Simulation summary

* In$_2$GaP$_2$As(010) surface (Imm2), film thickness 12.3 Å: r2SCAN surface energy 0.7 J/m2
* wurtzite InP(11$\bar{2}$0) surface, film thickness 4.2 Å: PBE surface energy 0.4 J/m2; vs experiment: InP (F-43m): surface energy = 0.86 J/m² ((110) face, fracture surface energy)